Calculated properties

OsBrCl$_{6}$ [C2/c]
functional: HSE
calculated band gap: 1.76 eV

SrFeOSe [Cmc2$_{1}$]
functional: r²SCAN
volume: 20.9 Å³/atom

Ca$_{3}$Ni$_{2}$PdPt$_{6}$ [R$\bar{3}$m]
functional: r²SCAN
shear modulus: 63.4 GPa
Young's modulus: 166 GPa
Poisson ratio: 0.31
density: 11.9 g/cm³
hydrostatic bulk modulus: 146 GPa
universal anisotropy index: 0.41

CaAg$_{2}$GeF$_{8}$ [P2/m]
functional: r²SCAN
mean Bader basin volume (Ag): 20.5 Å³
mean Bader basin volume (Ca): 12.7 Å³
mean Bader basin volume (Ge): 5.5 Å³
mean Bader basin volume (F): 14.4 Å³

ordered Ge$_{0.5}$Si$_{0.5}$F$_{3}$ [Fmmm]
functional: r2SCAN+rVV10 shifted to the HSE06 gap
refractive index at 589 nm (along a): 1.53
refractive index at 589 nm (along b): 1.48
refractive index at 589 nm (along c): 1.46

ZrRuIrGa [F$\bar{4}$3m]
functional: r²SCAN
interband ε2 (0.5 eV): 13
interband ε2 (0.75 eV): 17
interband ε2 (1 eV): 19
interband ε2 (1.25 eV): 24
interband ε2 (1.5 eV): 25
interband ε2 (2 eV): 28

Zr$_{2}$Pd$_{2}$Zn [P4/mbm]
functional: r²SCAN
field gradient Vzz (Zr): -5.48 ×10²¹ V/m²
field gradient's asymmetry (Zr): 0.39
quadrupole coupling size (Zr): 23.3 MHz
highest NQR line (Zr): 6.80 MHz
field gradient Vzz (Pd): 10.4 ×10²¹ V/m²
field gradient's asymmetry (Pd): 0.17

AgCu$_{3}$Ni$_{4}$O$_{12}$ [Im$\bar{3}$]
functional: r2SCAN+U
nearest neighbours (Cu–O): 1.84 Å
nearest neighbours (Ni–O): 1.93 Å
nearest neighbours (Ag–O): 2.58 Å

HfRhPdGa [F$\bar{4}$3m]
functional: r²SCAN
interband ε2 (3 eV): 13
interband ε2 (5 eV): 14

Ti$_{5}$NbCo$_{6}$ [Immm]
functional: r²SCAN
mean Bader basin volume (Ti): 9.9 Å³
mean Bader basin volume (Nb): 14.8 Å³
mean Bader basin volume (Co): 16.4 Å³

Y$_{3}$Mg$_{2}$Ga [P$\bar{3}$m1]
functional: r²SCAN
mean Bader basin volume (Y): 21.0 Å³
mean Bader basin volume (Mg): 26.0 Å³
mean Bader basin volume (Ga): 38.6 Å³

Ti$_{3}$Nb$_{2}$Ir [Cmmm]
functional: r²SCAN
states at the Fermi level per eV per atom of its element (Ti 3d): 0.97
states at the Fermi level per eV per atom of its element (Nb 4d): 1.07
states at the Fermi level per eV per atom of its element (Ir 5d): 0.19

Ti6IrZn5 [Cmmm]
functional: r²SCAN
absorption of a small sphere in water (400 to 700 nm): 16 μm²/μm³
absorption of a small sphere in water (700 to 1350 nm): 3.8 μm²/μm³

C$_{12}$H$_{22}$CdN$_{4}$O$_{14}$ [P$\bar{1}$]
functional: r2SCAN+rVV10 shifted to the HSE06 gap
refractive index at 589 nm (at 27° from a): 1.49
refractive index at 589 nm (at 15° from b): 1.77
refractive index at 589 nm (at 21° from c): 1.86

Na5V3Cl12 [P-62m]
functional: r2SCAN+U
nearest neighbours (V–Cl): 2.45 Å
nearest neighbours (Na–Cl): 2.82 Å

LaGa2AlS6 [C2/c]
functional: r2SCAN + spin-orbit coupling
valence spin splitting: 0.00 meV
valence spin splitting coefficient α: 0.00 eV Å
conduction spin splitting: 0.00 meV
conduction spin splitting coefficient α: 0.00 eV Å

Ba$_{2}$ThHfO$_{6}$ [I4/m]
functional: r²SCAN
electrons per atom (filled shells, Hf 5d): 1.8
band centre from the valence band top (filled shells, Hf 5d): -2.53 eV
electrons per atom (filled shells, O 2p): 5.0
band centre from the valence band top (filled shells, O 2p): -1.53 eV

Rb3Ho3PaS8 [R-3m]
functional: r2SCAN+rVV10
electron mass (in the ab plane): 0.76 m_e
electron mass (along c): 0.80 m_e

Y$_{2}$PtAl$_{6}$Si$_{4}$ [R$\bar{3}$m]
functional: r²SCAN
reflectance (450 nm): 45 %
reflectance (550 nm): 53 %
reflectance (633 nm): 54 %
reflectance (650 nm): 53 %

SrFe$_{2}$Ga$_{9}$ [P6/mmm]
functional: r²SCAN
permittivity at 633 nm (ε1): 19
permittivity at 633 nm (ε2): 37

Ta$_{4}$V$_{2}$Au$_{3}$C$_{3}$ [C2/c]
functional: r²SCAN
mean Bader basin volume (Ta): 12.7 Å³
mean Bader basin volume (V): 9.3 Å³
mean Bader basin volume (Au): 21.7 Å³
mean Bader basin volume (C): 11.0 Å³

KAuTe$_{2}$ [P4/mbm]
functional: HSE
calculated least direct gap: 1.52 eV
calculated band gap with spin-orbit coupling: 0.94 eV
calculated least direct gap with spin-orbit coupling: 1.35 eV

Ca2SiO4 [C2/c]
functional: HSE
calculated least direct gap: 6.34 eV
calculated band gap with spin-orbit coupling: 6.34 eV

Cs$_{2}$Au$_{2}$Hg [C2/c]
functional: r²SCAN
mean Bader charge (Cs): 0.75 e
mean Bader charge (Au): -0.64 e
mean Bader charge (Hg): -0.22 e